Within LAK on r2SCAN geometries, an In atom (bonded to 6 O; 3.50 Å from the defect) at an O vacancy holding two H (charge 0; as two H on metals; the missing O was bonded to 1 In and 2 Ga; nearest metals Ga at 2.0 Å, Ga at 2.1 Å, In at 2.4 Å, In at 2.9 Å and Ga at 3.6 Å) in indium gallium oxide (amorphous, 2 In per 1 Ga) (remark: such values missed their lab check, which had only other elements; a learned potential made the glass) is found to have an indium-115 quadrupolar coupling C_Q of -226 MHz.
Within HSE06 on r2SCAN geometries, an In atom (bonded to 5 O; to 6 O without the defect; 2.00 Å from the defect) at an O vacancy (charge 0; the missing O was bonded to 4 In; nearest metals In at 2.0 Å, In at 2.0 Å, In at 2.5 Å, In at 2.6 Å and In at 3.3 Å) in amorphous In-Zn oxide (In:Zn = 2:1) (remark: such values missed their lab check, which had only other elements; a learned potential made the glass; it may ionize in a larger cell; includes a lasting rearrangement of the glass) is found to have an indium-115 quadrupolar coupling C_Q of 141 MHz.
Within LAK on r2SCAN geometries, an In atom (bonded to 5 O; to 6 O without the defect; 3.76 Å from the defect) at an O vacancy (charge +2; the missing O was bonded to 2 In and 1 Zn; nearest metals Zn at 2.1 Å, In at 2.5 Å, In at 2.5 Å, Zn at 2.6 Å and In at 3.4 Å) in indium zinc oxide (amorphous, 5 In per 1 Zn) (remark: such values missed their lab check, which had only other elements; a learned potential made the glass) is found to have an indium-115 quadrupolar coupling C_Q of 239 MHz.